Calculated properties

B2GP-PLYP-D3(BJ)//ωB97X-D3(BJ) gives the gas-phase dissociative ionization e⁻ + GaMe2(OSiMe3) → GaMe2⁺ + OSiMe3 + 2 e⁻ (remark: not checked against measurements) a thermochemical threshold energy at 0 K of 10.86 eV. transition-state theory on r2SCAN+rVV10 predicts that 1,3-diisopropylimidazol-2-ylidene adsorbed on TiN(100) (clean surface) (A = 1.16 nm², P = 10 Pa) (remark: not checked against measurements; crowded by its periodic images) has a log10 of the equilibrium fractional coverage by the intact molecule, ignoring reactions (250 °C) of 0.0.